At the PET-OMAD-S (machine-learned potential) level, AgCu3 (Pmmm) shows a bulk modulus K of 143 GPa.

At the PET-MAD-S 1.6+D3(BJ) (machine-learned potential) level, VRb2CsO4 (I-42m) (at 2.5 GPa) shows a volume per atom of 20 A^3/atom.

According to DFT-r2SCAN, LaZrCo2Si2 (P-3m1) has a lowest zone-centre optic mode frequency (negative when imaginary) of 86.56 cm^-1.

According to DFT-PBEsol, Cu2S3 (Fdd2) has a computed Eg of 0.5 eV.

At the DFT-r2SCAN level, AlCd2PN4 (Pmn2_1) shows a low-frequency dielectric constant of 11.

According to DFT-PBEsol, ceria (cerium dioxide) (under biaxial strain of -3% in the (110) plane) has a low-frequency dielectric constant of 26. Experiment gives unstrained CeO2 (Fm-3m) a static permittivity of 26 (bulk).

At the DFT-r2SCAN level, Zr2YB6 (P6/mmm) shows an E_form of -0.9 eV per atom.

At the DFT-r2SCAN level, ordered In0.4Ga0.2Al0.4N (I-4m2) shows a hole effective mass (harmonic mean over directions) of 0.410 m_e, a Voigt–Reuss–Hill shear modulus of 87.99 GPa, a VRH Young's modulus of 226.4 GPa, a C11 of 325.3 GPa and a C12 of 61.22 GPa.

At the rVV10 level, Hf2SnVSe8 (P3m1) shows a density of electronic states g(E) within roughly 0.4 eV on either side of the Fermi level of 0.335 states/eV per atom, a spin polarization near the Fermi level of 60.87 % and a largest local magnetic moment (spin contribution) of 1.416 Bohr magnetons.

According to DFT-PBEsol, Cr5Pb (Cmmm) (on the lattice of V5Pb) (remark: doubtful) has a mean NN distance of 2.517 Å and an average distance from the Cr site to its first coordination shell of 2.749 Å.

According to DD-PBE0+SOC, MgAu2SiS4 (Pmn2_1) has a computed smallest direct gap of 2.851 eV.

According to DFT-PBEsol, Al6TaV (P4/mmm) has a lowest zone-centre optic mode frequency (negative when imaginary) of 138.2 cm^-1.

At the DFT-r2SCAN level, CuYGe (P6_3mc) (remark: doubtful) shows a bulk modulus K of 96 GPa.

At the DFT (LDA) level, NbS2 (R-3m) (at 1.5 GPa) shows a density of electronic states g(E) within roughly 0.2 eV on either side of the Fermi level of 0.530 states/eV per atom and a Fermi-surface average of vF of 4.876 10⁵ m/s.

According to r2SCAN+D3(BJ), indium tantalate (C2/m) (+1.5% strain applied along the [010] axis) has a lowest zone-centre optic mode frequency (negative when imaginary) of 60.11 cm^-1, an ε∞ (isotropic average) of 3.917 and a n∞ (orientational average) of 1.979.

According to DFT-r2SCAN, LaRa2SbO6 (R-3) (+1.5% strain applied along the [11-20] axis) has a low-frequency dielectric constant of 25.

According to DFT-r2SCAN, Sc3N2 (P-3m1) has a ρab (phonon-limited, 300 K) of 15.02 micro-ohm cm, a c-axis resistivity due to electron-phonon scattering at room temperature of 85.82 micro-ohm cm, a λ of 0.214 and an electronic MFP λe (T = 300 K) of 9.982 nm.

According to EAM (force field), MgAgAl4 (C2/m) (+1.6% biaxial strain in the (001) plane) has a lowest zone-centre optic mode frequency (negative when imaginary) of 69.17 cm^-1.

According to DFT-r2SCAN, TaZrC (C2/m) has a ρ_calc of 10.19 g cm⁻³, a mean NN distance of 2.205 Å, a cell parameter a of 10.32 Å, a b-axis lattice constant of 3.205 Å, a unit-cell parameter c of 5.660 Å and a conventional unit cell angle β of 98.19 deg.

At the DFT-PBEsol level, RbCsSbF5 (Amm2) (under biaxial strain of +0.8% in the (100) plane) shows a lowest zone-centre optic mode frequency (negative when imaginary) of 20.32 cm^-1, an ε∞ (isotropic average) of 2.451 and a n∞ (orientational average) of 1.565.

At the WC level, Ga2Fe2La (I4/mmm) shows a density of electronic states g(E) within roughly 0.2 eV on either side of the Fermi level of 0.783 states/eV per atom, a spin polarization near the Fermi level of -14.89 % and a largest local magnetic moment (spin contribution) of 2.037 Bohr magnetons.

At the DFT-PBEsol level, MgAu2SiSe2Te2 (C2) (in the unit cell of Au2CdSiSe2Te2) (remark: doubtful) shows a low-frequency dielectric constant of 16.

At the GAM level, RhReZr2 (P4/mmm) shows a computed Eg of 0.0 eV.

According to WC, PbZr3Ba4O12 (Im-3m) has a volume per atom of 15 A^3/atom.